First-principles data

Crystal; Symmetry; Case; Method; Remark; Result
Ir; Fm-3m; in compression along [110], other stresses relaxed; DFT (PBEsol); "not checked against measurements; in r2SCAN an instability sets in before the peak"; "ideal compressive strength (first peak of the true stress) 202.9 GPa; engineering compressive strain at the peak stress 17.4 %"
silicon nitride (Si3N4); P63/m; β-Si3N4-type phase, compressive loading in the [2-1-10] direction, remaining stresses relaxed to zero; RPBE; "not checked against measurements; the structure may change to another form before the highest stress; the functionals may not fail in the same way; the crystal gives way abruptly"; "ideal compressive strength (first peak of the true stress) 49.5 GPa; engineering compressive strain at the peak stress 26 %"
silicon carbide (SiC); P63mc; 4H phase, compressed in the [10-10] direction, lateral and shear stresses relaxed; r2SCAN meta-GGA; not checked against measurements; "ideal compressive strength (first peak of the true stress) 77.8 GPa; engineering compressive strain at the peak stress 17.3 %; ratio of the ideal strength to the Young's modulus 0.155"
titanium disilicide (TiSi2); Fddd; C54 structure, axes b < a < c, in compression along [001], other stresses relaxed; RPBE; "not checked against measurements; in r2SCAN an instability sets in before the peak"; "ideal compressive strength (first peak of the true stress) 76.5 GPa; engineering compressive strain at the peak stress 17 %"
aluminum (Al); Fm-3m; [111] compression with full transverse and shear relaxation; r2SCAN meta-GGA; "not checked against measurements; in r2SCAN an instability sets in before the peak"; "ideal compressive strength (first peak of the true stress) 19.5 GPa; engineering compressive strain at the peak stress 14 %; ratio of the ideal strength to the Young's modulus 0.158"
LiTaO3; R3c; LiNbO3-type structure, in compression along [10-10], other stresses relaxed; DFT (PBEsol); "not checked against measurements; in r2SCAN an instability sets in before the peak"; "ideal compressive strength (first peak of the true stress) 48.9 GPa; engineering compressive strain at the peak stress 20 %"